* orthorhombic Pd₆Hg₂Sb (151) surface [Cmmm]: r2SCAN meta-GGA vacuum work function 4.80 eV
* monoclinic Bi₂Si₂O₇ [C2/m]: r2SCAN meta-GGA ρ_calc 6.38 g/cm³, energy above the lowest-energy combination of other phases 53 meV atom⁻¹, cohesive energy 5.31 eV per atom
* hexagonal Ta₇MoN₈ [P-6m2]: r2SCAN meta-GGA magnetic moment per atom 0.00 μ_B/atom
* monoclinic YBi₃O₆ [P2/c]: r2SCAN+U modulus of rigidity (G) 29 GPa, elastic modulus 75 GPa
* LiMg3IrPtGa2 [P-4m2], (112) surface: r2SCAN+rVV10 specific surface energy 1.20 J m-2
* rock salt thorium nitride: DFT (PBEsol) E_f -1.68 eV per atom [expt.: formation enthalpy -378.7 kJ/mol (cubic, 298 K)]
* SrThPt4 [F-43m]: r2SCAN meta-GGA theoretical electronic band gap 0.00 eV
* tetragonal Hf₄TaGe₃ [I4/mcm]: r2SCAN meta-GGA volume 18.3 Å³/atom
* rhombohedral ZnS (zinc monosulfide) [R3m]: G₀W₀@r2SCAN (with r2SCAN's spin-orbit coupling added) theoretical minimum direct band gap (G0W0+SOC) 3.72 eV, theoretical Eg,dir − Eg (G0W0+SOC) 0.00 eV
* hexagonal Ca₁₂RhCu₁₁As₁₂ (10-12) surface [P-62m]: r2SCAN meta-GGA vacuum work function 3.76 eV
* trigonal Cs₂PrTe₂I [P-3m1]: r2SCAN+rVV10 energy of the next band above the CBM at the same k-point, relative to the CBM 1.75 eV, smallest energy separation to the next band among states near the valence band maximum 0.00 eV, hole effective mass in the lightest direction 0.50 mₑ, splitting between the spin-up and spin-down valence band maxima 0.00 eV, VB1–VB2 splitting at the VBM 0.00 eV
* triclinic CaMgP₈ [P-1]: r2SCAN+rVV10 theoretical electronic band gap 0.85 eV
* Cs2HfTe3 [Cmcm], (221) surface: r2SCAN+rVV10 specific surface energy 0.30 J m-2
* monoclinic GdTi₄C₂O₄ (001) surface [P2/m]: r2SCAN meta-GGA vacuum work function 2.81 eV
* tetragonal Rh₄Pd₂Be₅ [I4/mmm]: r2SCAN meta-GGA K0 210 GPa
* cubic ordered In₀.₇₅Ga₀.₂₅Sb [P-43m]: HSE06 hybrid DFT theoretical electronic band gap 0.40 eV
* monoclinic Pm₂Mo₃O₁₂ [C2/c]: HSE06 hybrid DFT ρ_calc 5.20 g/cm³, energy above the lowest-energy combination of other phases 22 meV atom⁻¹
* monoclinic PdRhO₄ (10-1) surface [P2/m]: r2SCAN meta-GGA specific surface energy 1.08 J m-2
* Ba2Sr2NiFeMo2O12 [Pmmm]: r2SCAN+U K0 145 GPa
* Sc3ThTiCN4 [C2/m]: r2SCAN meta-GGA volume 12.7 Å³/atom
* orthorhombic LiGeB₆ [Cmce]: DFT (PBEsol) theoretical Eg^dir 2.30 eV
* trigonal K₆MgTa₂(PO₄)₆ [P-3]: r2SCAN+rVV10 ρ_calc 3.35 g/cm³, energy above the lowest-energy combination of other phases 8 meV atom⁻¹, cohesive energy 5.57 eV per atom
* triclinic CuCrO₄ (cupric chromate) [P-1]: r2SCAN+U+rVV10 K0 36 GPa
* orthorhombic Ti₁₅WO₃₂ [Fmmm]: r2SCANh theoretical electronic band gap 0.18 eV